Hf<sub>4</sub>InGaC<sub>2</sub> [P-6m2, No. 187] by DFT-LDA => density of states within about 0.2 eV of the Fermi level 0.270 states/eV per atom
In4NP2As [R3m], at 8 GPa by HSE06 hybrid DFT => density of states within about 0.2 eV of the Fermi level 0.042 states/eV per atom
WNbSi<sub>2</sub> [P4mm, No. 99] by DFT-LDA => density of states within about 0.2 eV of the Fermi level 0.430 states/eV per atom, mean Fermi velocity 4.090 10⁵ m/s
Y4VP2Se [P2/m] by GGA-PBEsol => density of states within about 0.2 eV of the Fermi level 0.461 states/eV per atom, spin polarisation near the Fermi level 21.72 %, shear modulus (Hill average) 35.46 GPa, Young's modulus (Hill average) 91.98 GPa, largest spin moment on one atom 3.111 μB, Poisson's ratio (Hill average) 0.297
MgScCu [I4mm] by GGA-PBEsol => density of states within about 0.2 eV of the Fermi level 0.749 states/eV per atom, mean Fermi velocity 4.495 10⁵ m/s, shear modulus (Hill average) 38.06 GPa, Young's modulus (Hill average) 94.96 GPa, elastic constant C11 104.7 GPa, elastic constant C12 36.94 GPa
Ti<sub>2</sub>PtNiAl<sub>2</sub> [P-6m2, No. 187] by LAK => density of states within about 0.2 eV of the Fermi level 0.731 states/eV per atom
TaRuRhGa [F-43m] by HISS => density of states within about 0.2 eV of the Fermi level 0.749 states/eV per atom, mean Fermi velocity 2.945 10⁵ m/s, elastic constant C11 -34.96 GPa, elastic constant C12 417.9 GPa, elastic constant C44 121.3 GPa
LiSnAs [P6<sub>3</sub>mc, No. 186] by GGA-PBEsol => density of states within about 0.2 eV of the Fermi level 0.282 states/eV per atom, elastic constant C11 71.90 GPa, elastic constant C12 79.21 GPa, elastic constant C13 6.18 GPa, elastic constant C33 51.15 GPa, elastic constant C44 5.97 GPa